DFT results

- clean β-Si₃N₄(0001) surface, surface Si atom (bonded to 3 N, and to C of the adsorbate; 0.2 Å below the adsorbate-free surface's top heavy atom) beside intact adsorbed AlMe2(OiPr), adsorbed at an areal density of 0.67/nm²: PBEsol ΔSCF on r²SCAN+rVV10 geometries (remark: its lab check passed, but had no case like this; the surface is metastable, as it has a lower form; at best metastable, as a reacted form is lower) binding energy Eb of the silicon 2p3/2 level with respect to the vacuum level of the surface without adsorbates (calibrated to one measured line) 106.40 eV, EB(Si 2p3/2) − EB(substrate Si 2p3/2) -0.32 eV